First-principles data

We ran hybrid DFT (HSE06) on an O vacancy near the interface of m-ZrO2(001) on a-SiO2 (within a-SiO2, 6.2 Å beyond interface 2, first shell of 2 Si) (remark: one site in one model; a metastable level; includes a wider rearrangement of the stack; this method missed its lab check; includes rebonding) and found that its ε_vert(0→+1) − E_VBM(monoclinic ZrO2) is 0.07 eV, its E_relax after vertical transition (0 → +1) is 2.19 eV and its total mass-weighted displacement, +1/0 is 18.4 amu^½ Å.